Crystal & Symmetry & Case & Method & Electron affinity [eV] \\
\hline
SrCuO2 & Cmcm & (001) surface, 8.0 Å film & GGA-PBE & 3.39 \\